{"compound": "w-aluminium nitride", "system": "vanadium at the Al position, charge -1, spin 3/2, about C1 symmetry, nucleus: N with 3 Al at 1.83 to 1.85 Å and 1 V at 2.07 Å, 2.07 Å from the atom with the most spin", "method": "HSE06 hybrid DFT", "¹⁴N HFC principal value A_ii (lowest in magnitude) [MHz]": -0.90, "¹⁴N principal hyperfine coupling constant (middle by magnitude) [MHz]": -1.79, "principal ¹⁴N hyperfine coupling constant of largest magnitude [MHz]": -2.95, "core polarisation term of the ¹⁴N isotropic HFCC [MHz]": -0.34}
{"compound": "α-gallium mononitride", "system": "Ge-vacancy pair (Ge_Ga–V_N), charge +1, spin 1/2, about C3v symmetry, nucleus: N with 4 Ga at 1.94 to 1.95 Å, 4.93 Å from the atom with the most spin, mean of 3 alike", "method": "HSE06 hybrid DFT", "¹⁴N HFC principal value A_ii (lowest in magnitude) [MHz]": 13.5, "¹⁴N principal hyperfine coupling constant (middle by magnitude) [MHz]": 13.6, "principal ¹⁴N hyperfine coupling constant of largest magnitude [MHz]": 19.3, "core polarisation term of the ¹⁴N isotropic HFCC [MHz]": -1.68}
{"compound": "hexagonal boron nitride", "system": "Al-vacancy pair (Al_B–V_N), at the measured lattice, charge 0, spin 1/2, about C2 symmetry, nucleus: N with 3 B at 1.43 to 1.47 Å, 1.43 Å from the atom with the most spin, mean of 2 alike", "method": "HSE06 hybrid DFT", "¹⁴N HFC principal value A_ii (lowest in magnitude) [MHz]": 12.9, "¹⁴N principal hyperfine coupling constant (middle by magnitude) [MHz]": 14.2, "principal ¹⁴N hyperfine coupling constant of largest magnitude [MHz]": 20.5, "core polarisation term of the ¹⁴N isotropic HFCC [MHz]": -1.14}
{"compound": "baddeleyite (zirconium(IV) oxide)", "system": "N-F pair (N_O–F_i), charge -1, spin 1/2, on the O site with 3 Zr at a mean 2.09 Å, about C1 symmetry, nucleus: N with 3 Zr at 2.12 to 2.18 Å and 1 F at 2.16 Å, part of the defect and with the most spin", "method": "HSE06 hybrid DFT", "remark": "this charge is never the stable one", "¹⁴N HFC principal value A_ii (lowest in magnitude) [MHz]": -11.0, "¹⁴N principal hyperfine coupling constant (middle by magnitude) [MHz]": -11.6, "principal ¹⁴N hyperfine coupling constant of largest magnitude [MHz]": 100, "core polarisation term of the ¹⁴N isotropic HFCC [MHz]": -38.5}
{"compound": "β-trisilicon tetranitride", "system": "Ag at the Si position (Ag_Si), charge -2, spin 1/2, about Cs symmetry, nucleus: N with 2 Si at 1.66 to 1.67 Å and 1 Ag at 2.04 Å, 2.04 Å from the atom with the most spin", "method": "HSE06 hybrid DFT", "¹⁴N HFC principal value A_ii (lowest in magnitude) [MHz]": 30.0, "¹⁴N principal hyperfine coupling constant (middle by magnitude) [MHz]": 30.7, "principal ¹⁴N hyperfine coupling constant of largest magnitude [MHz]": 75.8, "core polarisation term of the ¹⁴N isotropic HFCC [MHz]": -14.7}
{"compound": "zircon-type ZrSiO4", "system": "N-N pair (N_O–N_O), charge -1, spin 1/2, about C1 symmetry, nucleus: N with 1 Si at 1.71 Å and 2 Zr at 2.16 to 2.26 Å, part of the defect and with the most spin", "method": "HSE06 hybrid DFT", "remark": "this charge is never the stable one", "¹⁴N HFC principal value A_ii (lowest in magnitude) [MHz]": -12.6, "¹⁴N principal hyperfine coupling constant (middle by magnitude) [MHz]": -14.0, "principal ¹⁴N hyperfine coupling constant of largest magnitude [MHz]": 93.0, "core polarisation term of the ¹⁴N isotropic HFCC [MHz]": -35.5}
{"compound": "orthorhombic disilicon dinitride oxide", "space_group": "Cmc21", "system": "Al-B pair (Al_Si–B_Si), charge +1, spin 3/2, about C1 symmetry, nucleus: N with 1 B at 1.59 Å, 1 Si at 1.78 Å and 1 Al at 1.89 Å, with the most spin", "method": "HSE06 hybrid DFT", "¹⁴N HFC principal value A_ii (lowest in magnitude) [MHz]": -3.14, "¹⁴N principal hyperfine coupling constant (middle by magnitude) [MHz]": -3.67, "principal ¹⁴N hyperfine coupling constant of largest magnitude [MHz]": 35.5, "core polarisation term of the ¹⁴N isotropic HFCC [MHz]": -13.0}